{"compound": "Rb3Bi(0001) surface", "space_group": "P6_3/mmc, no. 194", "system": "17.4 Å thick layer", "method": "DFT (r2SCAN)", "remark": "doubtful: it includes the strain energy of another functional's geometry", "γ_surf [J/m2]": 0.18}